Simulation summary

r²SCAN gives Ti4Ga2C3 (space group R-3m) a magnetization M of 0.00 μB/atom.
r2SCAN+rVV10 gives Sn3Te (space group P4/mmm) a magnetization M of 0.00 μB/atom.
r²SCAN predicts that Re10OsC3N2 (space group P3m1) has a magnetization M of 0.00 μB/atom.
r2SCAN+rVV10 gives LaDyO2Cl2 (space group Pmma) (remark: 4f moments left out) a magnetization M of 0.00 μB/atom.
r²SCAN predicts that TiMo3C4 (space group Pm) has a magnetization M of 0.00 μB/atom.
r²SCAN predicts that Bi2NiO4 (space group P4_2/mbc) has a magnetization M of 0.00 μB/atom.
r2SCAN+rVV10 predicts that BaGeC (space group Immm) has a magnetization M of 0.00 μB/atom.
r²SCAN predicts that Ti3Hg2B4 (space group Immm) has a magnetization M of 0.00 μB/atom.
r2SCAN+rVV10 predicts that LiTeO3 (space group R3) has a magnetization M of 0.00 μB/atom.
r2SCAN+rVV10 predicts that Bi2Se2S (space group R-3m) has a magnetization M of 0.00 μB/atom.
r²SCAN gives U2Zr7C5N4 (space group Immm) a magnetization M of 0.00 μB/atom.
r2SCAN+U gives monoclinic Bi2O3 a magnetization M of 0.00 μB/atom.
r²SCAN gives Sn4Nb8W5O39 (space group P4) a magnetization M of 0.00 μB/atom.
r2SCAN+rVV10 gives Cs2Pt2In (space group R-3m) a magnetization M of 0.00 μB/atom.
r2SCAN+rVV10 predicts that BeGaPSe (space group R3m) has a magnetization M of 0.00 μB/atom.
r²SCAN predicts that Mg2Zr5O12 (space group P1) has a magnetization M of 0.00 μB/atom.